Computed values

Within PET-OMAD-S (machine-learned potential), orthorhombic B3NP2 (Imm2, orthorhombic) (uniaxial [001] strain of +2.4%) is found to have a V/N of 9.6 Å³/atom.

Within BEEF-vdW, trigonal hafnium niobium ruthenium nitride HfNbRuN3 (P312, trigonal) is found to have a V/N of 11.0 Å³/atom.

Within LDA, rhombohedral Pb3Mg2S3Se2 (R-3m, rhombohedral) ((10-10) plane strained biaxially by -1%) is found to have a V/N of 22.5 Å³/atom.

Within r²SCAN, trigonal trigermanium tetranitride (P31c, trigonal) (uniaxial [11-20] strain of +2.4%) is found to have a V/N of 12.5 Å³/atom.